Simulation summary

## hexagonal zinc monosulfide, started as wurtzite
r2SCAN results
energy relative to the P3m1 phase: 2.18 meV atom⁻¹

## ZrTaHf in I4mm, No. 107
vdW-DF3-opt2 results
remark: doubtful: it includes the strain energy of another functional's geometry
energy relative to the P3m1 phase: 15.81 meV atom⁻¹